formula; space group; system; theory; remark; computed bandgap energy [eV]; measured
cubic AlN; Fm-3m, no. 225; -; MN12-SX; -; 6.70; AlN (phase not stated): band gap = 6.2 eV (extrapolated to 0 K, Varshni fit)
monoclinic Zn2SrCs2Se2S2; C2/m, no. 12; -; TASK; -; 3.90; -
tetragonal Al4RuY5; P4/mmm, no. 123; same cell size and shape as Sc5RuAl4; HSE06; -; 0.00; -
Pt5In; P-62m; -; optB86b-vdW; -; 0.00; -
tetragonal GeO2; -; +1.5% shear deformation between [001] and [110]; HSE06; -; 3.82; unstrained GeO2 (rutile, P42/mnm): band gap = 4.68 eV
trigonal IrRu; P3m1, no. 156; -; HSE06; -; 0.00; -
trigonal Zn3HgCd2S6; P3m1, no. 156; (10-10) in-plane biaxial strain of +2%; HSEsol+SOC; -; 1.56; -
Al3BN2P2; Pm; -; N12; doubtful: the gap is so narrow that the bands may be crossed or inverted; 0.07; -